Computed values

Sc4Pt3Ag [R-3m], Ti substituting for Sc (8-fold site), 1 in 16 | HSE06 | energy of substitution: 0.96 eV
Al3Ga2P4As(010) slab [Imm2], 3.9 Å slab | GGA-PBEsol | γ_surf: 0.73 J m-2
AuNb4(001) slab [C2/m], 21.7 Å slab | r2SCAN+rVV10 | electron work function: 3.69 eV
Ni2Co4Fe [Cm] | MGGAC | calculated VBM–CBM gap: 0.00 eV
AlPt7 [Fm-3m] | PBEsol+SOC | density of states within about 0.4 eV of the Fermi energy: 0.929 states/eV per atom
Nb6C5N [P-31m] | PET-OMat-S (machine-learned potential) | bulk elastic modulus: 284 GPa
YRhSb [F-43m], Sc substituting for Y, 1 in 8 | vdW-DF2 | density of states within about 0.4 eV of the Fermi energy: 0.926 states/eV per atom
CdGeP2 chalcopyrite, Ti incorporated on the Cd sublattice (Ti(Cd)), substituted fraction x = 1/8 | GGA-PBEsol | net spin magnetic moment per cell: 2 Bohr magnetons | max. atomic spin moment ms: 1.042 Bohr magnetons